Sr2NiBiN (P4/mmm) by r2SCAN => 2p orbital population per N atom (occupied states) 4.5, centroid of the occupied N 2p PDOS (E_F = 0) -3.81 eV
NpCo2Ge2 (I4/mmm) by r2SCAN => 4s orbital population per Ge atom (occupied states) 1.3, centroid of the occupied Ge 4s PDOS (E_F = 0) -9.31 eV, 4p orbital population per Ge atom (occupied states) 2.9, centroid of the occupied Ge 4p PDOS (E_F = 0) -3.47 eV
C6H16I4N2Pb (P2_1/c) by r2SCAN+rVV10 => 6p orbital population per Pb atom (occupied states) 1.6, occupied Pb 6p band center relative to the valence band maximum -3.21 eV, 2p orbital population per C atom (occupied states) 3.0, occupied C 2p band center relative to the valence band maximum -4.98 eV, 5p orbital population per I atom (occupied states) 5.5, occupied I 5p band center relative to the valence band maximum -1.22 eV
CuAsSe2 (Cm) by r2SCAN+rVV10 => 3d orbital population per Cu atom (occupied states) 9.7, centroid of the occupied Cu 3d PDOS (E_F = 0) -2.45 eV, 4s orbital population per As atom (occupied states) 1.8, centroid of the occupied As 4s PDOS (E_F = 0) -11.08 eV, 4p orbital population per As atom (occupied states) 2.9, 4p orbital population per Se atom (occupied states) 4.4
La2Co3IrAs4 (P-4m2) by r2SCAN => 5d orbital population per La atom (occupied states) 2.3, 4f orbital population per La atom (occupied states) 0.2, centroid of the occupied La 4f PDOS (E_F = 0) -1.88 eV, 3d orbital population per Co atom (occupied states) 7.9, centroid of the occupied Co 3d PDOS (E_F = 0) -1.69 eV, 5d orbital population per Ir atom (occupied states) 8.1
La2Ir4BiSb3 (P-4m2) by r2SCAN => 5d orbital population per La atom (occupied states) 2.2, centroid of the occupied La 5d PDOS (E_F = 0) -2.56 eV, 4f orbital population per La atom (occupied states) 0.2, centroid of the occupied La 4f PDOS (E_F = 0) -1.82 eV, 5d orbital population per Ir atom (occupied states) 8.2, centroid of the occupied Ir 5d PDOS (E_F = 0) -2.85 eV
La4CeTh3N8 (R-3m) by r2SCAN => 4f orbital population per Ce atom (occupied states) 1.0, centroid of the occupied Ce 4f PDOS (E_F = 0) -0.76 eV, 6d orbital population per Th atom (occupied states) 1.8, centroid of the occupied Th 6d PDOS (E_F = 0) -3.09 eV, 5f orbital population per Th atom (occupied states) 0.6, centroid of the occupied Th 5f PDOS (E_F = 0) -2.55 eV
Ti2Se3 (C2/m) by r2SCAN => 3d orbital population per Ti atom (occupied states) 2.8, centroid of the occupied Ti 3d PDOS (E_F = 0) -2.73 eV, 4p orbital population per Se atom (occupied states) 4.6, centroid of the occupied Se 4p PDOS (E_F = 0) -3.85 eV
Li3Mg2TaO6 (C2/m) by r2SCAN => 5d orbital population per Ta atom (occupied states) 2.4, occupied Ta 5d band center relative to the valence band maximum -3.55 eV, 2p orbital population per O atom (occupied states) 5.2, occupied O 2p band center relative to the valence band maximum -1.86 eV
Y2CrGaC (P4/mmm) by r2SCAN => 4d orbital population per Y atom (occupied states) 2.0, centroid of the occupied Y 4d PDOS (E_F = 0) -2.50 eV, 3d orbital population per Cr atom (occupied states) 4.8, centroid of the occupied Cr 3d PDOS (E_F = 0) -2.46 eV, 4s orbital population per Ga atom (occupied states) 1.2, centroid of the occupied Ga 4s PDOS (E_F = 0) -6.34 eV
Sr2Pt4Ga3Sb (P-4m2) by r2SCAN => 5s orbital population per Sb atom (occupied states) 1.6, centroid of the occupied Sb 5s PDOS (E_F = 0) -10.13 eV, 5p orbital population per Sb atom (occupied states) 3.5, centroid of the occupied Sb 5p PDOS (E_F = 0) -3.95 eV
FePtSb4 (P2/m) by r2SCAN => 5p orbital population per Sb atom (occupied states) 3.3, centroid of the occupied Sb 5p PDOS (E_F = 0) -3.26 eV
ScSnTe (P4/nmm) by r2SCAN+rVV10 => 3d orbital population per Sc atom (occupied states) 1.8, centroid of the occupied Sc 3d PDOS (E_F = 0) -1.94 eV, 5s orbital population per Sn atom (occupied states) 1.4, centroid of the occupied Sn 5s PDOS (E_F = 0) -7.30 eV, 5p orbital population per Sn atom (occupied states) 2.8, 5s orbital population per Te atom (occupied states) 1.8
MoCrP (P-62m) by r2SCAN => 4d orbital population per Mo atom (occupied states) 5.4, centroid of the occupied Mo 4d PDOS (E_F = 0) -3.17 eV, 3d orbital population per Cr atom (occupied states) 5.2, centroid of the occupied Cr 3d PDOS (E_F = 0) -2.43 eV, 3p orbital population per P atom (occupied states) 3.5, centroid of the occupied P 3p PDOS (E_F = 0) -5.61 eV
AgScCr2O8·2H2O (P-1) by r2SCAN => 2p orbital population per O atom (occupied states) 4.8, occupied O 2p band center relative to the valence band maximum -3.53 eV, 1s orbital population per H atom (occupied states) 0.3, occupied H 1s band center relative to the valence band maximum -8.26 eV
Ti4Mo3Ni (Pmmm) by r2SCAN => 3d orbital population per Ti atom (occupied states) 2.9, centroid of the occupied Ti 3d PDOS (E_F = 0) -1.60 eV, 4d orbital population per Mo atom (occupied states) 5.5, centroid of the occupied Mo 4d PDOS (E_F = 0) -1.76 eV, 3d orbital population per Ni atom (occupied states) 8.8, centroid of the occupied Ni 3d PDOS (E_F = 0) -2.25 eV
La3AgGa3Ge2 (P-62m) by r2SCAN => 4p orbital population per Ge atom (occupied states) 2.7, centroid of the occupied Ge 4p PDOS (E_F = 0) -2.27 eV
Ba5ZnIn2 (Pbam) by r2SCAN => 5p orbital population per Ba atom (occupied states) 6.0, centroid of the occupied Ba 5p PDOS (E_F = 0) -14.36 eV, 3d orbital population per Zn atom (occupied states) 10, centroid of the occupied Zn 3d PDOS (E_F = 0) -7.27 eV, 5s orbital population per In atom (occupied states) 1.7, centroid of the occupied In 5s PDOS (E_F = 0) -4.92 eV
RhPtSn2 (P-3m1) by r2SCAN => 5p orbital population per Sn atom (occupied states) 2.4, centroid of the occupied Sn 5p PDOS (E_F = 0) -3.60 eV
Rh4SnSb3 (Pm) by r2SCAN => 5s orbital population per Sb atom (occupied states) 1.6, centroid of the occupied Sb 5s PDOS (E_F = 0) -10.34 eV, 5p orbital population per Sb atom (occupied states) 3.1, centroid of the occupied Sb 5p PDOS (E_F = 0) -4.31 eV
Pd14AgSn (P4/mmm) by r2SCAN => 5p orbital population per Sn atom (occupied states) 2.4, centroid of the occupied Sn 5p PDOS (E_F = 0) -4.24 eV
C6H4CuN6O4 (C2/m) by r2SCAN+rVV10 => 2p orbital population per N atom (occupied states) 2.8, occupied N 2p band center relative to the valence band maximum -5.39 eV, 1s orbital population per H atom (occupied states) 0.7, occupied H 1s band center relative to the valence band maximum -6.91 eV
La2IrAgZn4 (Amm2) by r2SCAN => 4d orbital population per Ag atom (occupied states) 9.7, centroid of the occupied Ag 4d PDOS (E_F = 0) -5.63 eV, 3d orbital population per Zn atom (occupied states) 10, centroid of the occupied Zn 3d PDOS (E_F = 0) -7.31 eV
C9H15NO2 (P1) by r2SCAN+rVV10 => 2p orbital population per N atom (occupied states) 3.8, occupied N 2p band center relative to the valence band maximum -4.94 eV